Simulation summary

In the lab, SnO2 (P42/mnm) shows an ionisation energy of 8.6 eV. GGA-PBEsol predicts that the (0001) surface of SnO2 (P3121) (8.3 Å film) has an IP of 7.4 eV.
GGA-PBEsol predicts that a film, in (100) orientation, of MgTe$_3$Zn$_2$ (approximately 11 Å thick, {110} in cubic notation) has a CBM depth below vacuum of 3.4 eV.